First-principles data

At the DFT-PBEsol level, cubic HfFe5 [F-43m] shows an average DOS within approximately ±0.4 eV of the Fermi level of 0.936 states/eV per atom, a spin polarization near EF of -24.62 %, a modulus of rigidity (Hill average) of 92.71 GPa, an E_Hill of 239.1 GPa, an elastic stiffness constant C11 of 294.5 GPa and an elastic stiffness constant C12 of 136.4 GPa.
According to BLYP, a neutral Sn-on-Ag antisite (site 1 of 3) in trigonal Ag3In4Sn [P3m1] (32-atom supercell, referenced to the pure elements) (remark: doubtful: it includes the strain energy of another functional's geometry) has a formation energy E_f of 0.7 eV.
At the DFT (r2SCAN) level, C substituting for N (site 2 of 3) in hexagonal Ti2W3N5 [P-6m2] (substitution level 1/20) shows a substitutional energy of 0.9 eV.
At the r2SCAN+rVV10 level, triclinic Co4Se4BrCl3 [P1] shows a ΔEf of -0.6 eV atom⁻¹.
According to MS-B86bl, a (100)-oriented tetragonal RuSn2 surface [I4/mcm] (15.9 Å slab) (remark: doubtful: it includes the strain energy of another functional's geometry) has an E_surf of 1.2 J/m2.
According to DFT (r2SCAN), the (010) surface of Y6PtZn5 [Cmmm] (14.9 Å film) has an average DOS within approximately ±0.2 eV of the Fermi level of 0.637 states/eV per atom.
At the DFT (r2SCAN) level, the (101) surface of Ir2AuSi2 [I4/mmm] (3.5 Å film) shows an average distance from each atom to its closest neighbor of 2.335 angstrom, a z_max − z_min of the slab's atomic positions of 1.888 angstrom and a shortest interatomic contact of 2.251 angstrom.
At the r2SCAN+SOC level, YRu2BP [Cmcm] shows a volume of 15 Å³ per atom.
According to DFT-PBEsol, cubic Tl2VCl6 [Fm-3m] has an average DOS within approximately ±0.4 eV of the Fermi level of 0.423 states/eV per atom, a spin polarization near EF of 99.10 % and a max. atomic spin moment ms of 1.012 Bohr magnetons.
According to hybrid DFT (HSE06), TiTaMoAl [P4mm] (remark: doubtful: it includes the strain energy of another functional's geometry) has a ΔEf of -0.3 eV atom⁻¹.
At the rVV10 level, a neutral In vacancy in InGa3Se4 [Pmm2] (32-atom cell) shows a mean outward displacement of first-shell atoms from the defect site of -0.425 angstrom and a largest host-atom relaxation distance of 1.197 angstrom.
According to DFT-PBEsol, Fe substituting for Ru in cubic MgLa4Ru [F-43m] (substitution level 1/4) has a substitutional energy of 1.0 eV.
At the SCAN+rVV10 level, trigonal SrInGeH [P3m1] shows a volume of 21 Å³ per atom.
At the r2SCAN+rVV10 level, a (11-20)-oriented rhombohedral La2ZnCrO6 surface [R-3] (8.3 Å slab) (remark: doubtful: it includes the strain energy of another functional's geometry) shows an E_surf of 1.2 J/m2.
According to r2SCAN+SOC, a neutral Ru vacancy (6-fold site) in La8Ru3Pt2 [P-1] (26-atom cell, from the pure elements) (remark: doubtful: it includes the strain energy of another functional's geometry) has a formation energy E_f of 0.5 eV.
At the DFT (r2SCAN) level, perovskite yttrium orthoscandate shows a ΔEf of -3.9 eV atom⁻¹.
At the DFT-PBEsol level, tetragonal In5N2P2Sb [I-4m2] shows an average DOS within approximately ±0.4 eV of the Fermi level of 0.217 states/eV per atom.
According to DFT-PBEsol, rhombohedral YSc2Pd4In [R-3m] has an elastic stiffness constant C33 of 171.3 GPa, an elastic stiffness constant C44 of 31.05 GPa, a Poisson's ratio (Hill) of 0.370, a longitudinal acoustic velocity (polycrystalline average) of 4.478 km/s, a transverse wave speed cT in a polycrystalline solid of 2.032 km/s and an elastic-constant Debye temperature TD of 259.9 K.
According to hybrid DFT (HSE06), orthorhombic MnCu3O4 [Fmmm] (remark: doubtful) has a volume of 11 Å³ per atom.
At the hybrid DFT (HSE06) level, a (001)-oriented tetragonal NbW surface [P4/nmm] (12.9 Å slab) (remark: doubtful: it includes the strain energy of another functional's geometry) shows an E_surf of 3.2 J/m2.
At the PET-OMat-S (machine-learned potential) level, Nb substituting for Ta in cubic TaFe [Pm-3m] (substitution level 1/16) shows a substitutional energy of 0.3 eV.
According to rev-vdW-DF2, Sb2TeSe4 [C2/m] has a bulk modulus of 14 GPa.
At the hybrid DFT (HSE06) level, a (100)-oriented orthorhombic HfNiSi3 surface [Cmmm] (7.7 Å slab) (remark: doubtful: it includes the strain energy of another functional's geometry) shows an E_surf of 1.5 J/m2.
According to r2SCAN+D3(BJ), the (010) surface of Au4Sn2Bi3 [C2/m] (8.4 Å film) has an E_vac − EF of 4.4 eV.
According to GFN1-xTB (tight binding), monoclinic InB5P3As3 [Cm] (remark: doubtful: it relaxed to a cell whose proportions differ from the given one's by over 8%) has an average DOS within approximately ±0.4 eV of the Fermi level of 0.227 states/eV per atom.
At the mBJ level, orthorhombic CsRbNiCl5 [Imm2] shows a max. atomic spin moment ms of 1.137 Bohr magnetons.
At the MS1 level, monoclinic Pd2Ni [C2/m] shows a magnetization M of 0.5 Bohr magnetons per atom.
At the hybrid DFT (HSE06) level, a (110) film of TiMo2 (about 11 Å thick, with Al for the outermost Ti) shows an E_vac − EF of 4.5 eV.
At the DFT (r2SCAN) level, Si substituting for B in orthorhombic Li2BF5 [Fddd] (substitution level 1/4) shows a calculated largest Eg near the Fermi energy of 2.953 eV and a calculated energy gap between occupied and unoccupied states of 2.672 eV.
According to DFT (r2SCAN), Heusler ScPd2Sn [Fm-3m] has a ΔEf of -0.9 eV atom⁻¹.
According to DFT (r2SCAN), monoclinic TlZnCl3 [C2/m] has a ΔEf of -1.3 eV atom⁻¹.
At the hybrid DFT (HSE06) level, Cl substituting for O (next to 3 Ca and 3 Cd) in trigonal Ca2CdO3 [P-3m1] (substitution level 1/12) shows a calculated largest Eg near the Fermi energy of 2.789 eV and a calculated energy gap between occupied and unoccupied states of 0.000 eV.